Computed values

OH-terminated m-HfO<sub>2</sub>(001) (7.6 bridging OH nm⁻²), surface Hf atom (bonded to 6 O, and to N of the adsorbate; 0.9 Å below the adsorbate-free surface's top heavy atom) beside the adsorbed product of the step O-H* + Hf(NEtMe)4 → O-Hf(NEtMe)3* + HNEtMe, surface coverage 0.95 nm⁻²; r²SCAN ΔSCF on r²SCAN+rVV10 geometries (remark: its lab check passed, but had no case like this; its calibration, in a metal, may not carry over; the product may have lower forms; less sure for a transition metal in a compound); binding energy E<sub>b</sub> of the hafnium 4f7/2 level with respect to the vacuum level of the surface without adsorbates (calibrated to one measured line): 21.35 eV
(101) surface of α-cristobalite SiO<sub>2</sub> with a single-silanol density of 4.9 nm⁻², Hf atom (in C10H25HfN2O; bonded to O and 2 N, and to 2 O of the surface) of the adsorbed product of the step O-Hf(NEtMe)3* + tBuOH → O-Hf(NEtMe)2(OtBu)* + HNEtMe (earlier: Hf(NEtMe)4 binds at O-H and loses NEtMe as HNEtMe), surface coverage 0.61 nm⁻²; r²SCAN ΔSCF on r²SCAN+rVV10 geometries (remark: its lab check passed, but had no case like this; its calibration, in a metal, may not carry over; the product may have lower forms; less sure for a transition metal in a compound); binding energy E<sub>b</sub> of the hafnium 4f7/2 level with respect to the vacuum level of the surface without adsorbates (calibrated to one measured line): 21.11 eV